Computed values

Ba2ZnIn3Al4 in P-4m2 was studied in DFT-r2SCAN, where its ρλ product along the least favorable axis equals 71.8 ×10⁻¹⁶ Ω m².